DFT-r2SCAN run on O9 Sr3 Ti2 Zr1 (C2/m) finished: formation enthalpy = -3.48 eV/atom
DFT-r2SCAN run on WMo2Cr (P4/mmm) finished: formation enthalpy = 0.12 eV/atom